Computed values

When cyclic C(CH3)(SiCl)CHCHCHCH adsorbed on the Si-terminated HfSi(210) surface (lattice parameters b < c < a) is calculated with rev-vdW-DF2 (remark: some starts fell apart, so it may be short-lived), the r(Si–Cl) within the adsorbate is 2.42 Å.